{"formula": "Im-3m Nb(110) on P63/mmc Co(0001)", "xc": "r²SCAN+rVV10", "work of separation [J/m2]": 4.62, "shortest interfacial contact distance [angstrom]": 2.45, "V_CPD [eV]": -0.468}
{"formula": "α-Mg3Sb2(10-11) covered by hexagonal carbon(0001)", "xc": "r²SCAN+rVV10", "remark": "this method failed a lab check: work of separation", "work of separation [J/m2]": 0.323}
{"formula": "cubic dysprosium oxide (110) covered by rhombohedral RbTmO2(10-14)", "xc": "r²SCAN+rVV10", "work of separation [J/m2]": 1.39, "shortest interfacial contact distance [angstrom]": 2.21, "interface dipole [eV]": -0.646}
{"formula": "orthorhombic Y3TaO7(100) covered by tetragonal copper aluminum disulfide (110)", "xc": "r²SCAN+rVV10", "work of separation [J/m2]": 1.03, "shortest interfacial contact distance [angstrom]": 1.74, "interface dipole [eV]": 1.95}
{"formula": "α-CdP2(100) covered by orthorhombic InGaN2(010) [wurtzite (10-10)]", "xc": "r²SCAN+rVV10", "work of separation [J/m2]": 1.50, "shortest interfacial contact distance [angstrom]": 2.22, "interface dipole [eV]": 0.0824}
{"formula": "Cu(111) on Mo2N(001) (anti-anatase structure)", "xc": "r²SCAN+rVV10", "work of separation [J/m2]": 3.00, "W_adh (upper limit 2 × metal surface energy) [J/m2]": 3.00, "contact angle (CA) [deg]": 51.7, "interface distance d_int [angstrom]": 2.26}
{"formula": "orthorhombic zinc silicon nitride (100) covered by hexagonal zinc oxide (10-10)", "xc": "r²SCAN+rVV10", "work of separation [J/m2]": 3.69, "shortest interfacial contact distance [angstrom]": 1.71, "interface dipole [eV]": -0.673}
{"formula": "F-43m ZnS(100) on Pcca BiGaO3(001)", "xc": "r²SCAN+rVV10", "work of separation [J/m2]": 1.54, "shortest interfacial contact distance [angstrom]": 1.97, "interface dipole [eV]": 1.25}
{"formula": "I4/mcm CoSn2(110) on P42/mnm MgSb2O6(101), fit 2", "xc": "r²SCAN+rVV10", "remark": "this method failed a lab check: work of separation", "work of separation [J/m2]": 1.36}
{"formula": "cubic SiGe(110) covered by fluorite thorium dioxide (110), lattice match 2", "xc": "r²SCAN+rVV10", "work of separation [J/m2]": 0.725, "shortest interfacial contact distance [angstrom]": 1.80, "interface dipole [eV]": -2.13}
{"formula": "antiperovskite K3OI(100) covered by cubic zinc selenide (110)", "xc": "r²SCAN+rVV10", "work of separation [J/m2]": 0.678, "shortest interfacial contact distance [angstrom]": 1.84, "interface dipole [eV]": 1.87}
{"formula": "F-43m ZnS(110) on Fd-3m MgSc2S4(110)", "xc": "r²SCAN+rVV10", "work of separation [J/m2]": 0.628, "shortest interfacial contact distance [angstrom]": 2.28, "interface dipole [eV]": 0.422}